{"compound": "Hf5CuSn3", "space_group": "P63/mcm", "system": "+1.2% uniaxial strain along [0001]", "method": "DFT (PBEsol)", "N(E) within ~0.4 eV of EF [states/eV per atom]": 0.716, "E_strained − E_unstrained [meV per atom]": 1.808, "σ (uniaxial, tension positive) [GPa]": 2.503}
{"compound": "CrSn2", "space_group": "Fddd", "method": "DFT (PBEsol)", "remark": "not the ground state", "N(E) within ~0.4 eV of EF [states/eV per atom]": 0.872, "spin polarization near the Fermi level [%]": 22.81, "highest spin moment of any atom [Bohr magnetons]": 1.558}
{"compound": "Ni7Al2Ga2", "space_group": "P-6m2", "system": "-3% biaxial strain in the (0001) plane, other dimensions held", "method": "DFT (LDA)", "N(E) within ~0.4 eV of EF [states/eV per atom]": 0.568}
{"compound": "Ni4B3", "space_group": "C2/c", "system": "+2% biaxial strain in (001), no Poisson relaxation", "method": "DFT (PBE)", "N(E) within ~0.4 eV of EF [states/eV per atom]": 0.435, "E_strained − E_unstrained [meV per atom]": 11.63, "half-trace of the in-plane stress tensor (compression negative) [GPa]": 10.04}
{"compound": "NbTi2W3N6", "space_group": "P3m1", "system": "pressure: 5 GPa", "method": "DFT (PBE)", "N(E) within ~0.4 eV of EF [states/eV per atom]": 0.402}
{"compound": "ordered Hf0.25Ti0.75Si", "space_group": "P21/m", "system": "under uniaxial strain of -0.75% in the [100] direction", "method": "DFT (r2SCAN)", "N(E) within ~0.4 eV of EF [states/eV per atom]": 0.351, "E_strained − E_unstrained [meV per atom]": 0.798, "σ (uniaxial, tension positive) [GPa]": -2.168}
{"compound": "Ga4Al2Sb2PN3", "space_group": "Pm", "system": "+2.4% strain along the [001] axis, no transverse cell relaxation", "method": "DFT (PBEsol)", "N(E) within ~0.4 eV of EF [states/eV per atom]": 0.225, "σ (uniaxial, tension positive) [GPa]": 3.410}
{"compound": "Pt10In2CTe", "space_group": "Pmmm", "method": "LDA (VWN)", "N(E) within ~0.4 eV of EF [states/eV per atom]": 0.365}
{"compound": "CoZnS2", "space_group": "Cm", "method": "DFT (LDA)", "N(E) within ~0.4 eV of EF [states/eV per atom]": 0.731, "highest spin moment of any atom [Bohr magnetons]": 1.438}
{"compound": "ordered PbSi0.5Ge1.5", "space_group": "P3m1", "system": "same cell size and shape as Sn2SiGe3", "method": "DFT (PBE)", "N(E) within ~0.4 eV of EF [states/eV per atom]": 0.311}
{"compound": "MnCoNi2", "space_group": "Pmmm", "method": "DFT (PBEsol)", "N(E) within ~0.4 eV of EF [states/eV per atom]": 1.273, "highest spin moment of any atom [Bohr magnetons]": 2.733}
{"compound": "Ta3VTe8", "space_group": "P3m1", "method": "PBE+D3(BJ)", "N(E) within ~0.4 eV of EF [states/eV per atom]": 0.670, "spin polarization near the Fermi level [%]": -5.94, "highest spin moment of any atom [Bohr magnetons]": 0.805}
{"compound": "ordered Co2Sb0.75As0.25", "space_group": "P4mm", "system": "non-spin-polarized", "method": "revPBE", "remark": "doubtful", "N(E) within ~0.4 eV of EF [states/eV per atom]": 1.460}
{"compound": "ordered VSe0.25Te1.75", "space_group": "P3m1", "system": "same cell size and shape as Mo4SeTe7", "method": "DFT (LDA)", "N(E) within ~0.4 eV of EF [states/eV per atom]": 0.820, "spin polarization near the Fermi level [%]": -8.37, "highest spin moment of any atom [Bohr magnetons]": 0.528}
{"compound": "Pt3NiSi4", "space_group": "Pmc21", "system": "-1.5% biaxial strain in the (001) plane", "method": "r2SCAN+rVV10", "N(E) within ~0.4 eV of EF [states/eV per atom]": 0.247}
{"compound": "TaVS5", "space_group": "P2/m", "method": "DFT (PBEsol)", "N(E) within ~0.4 eV of EF [states/eV per atom]": 0.479}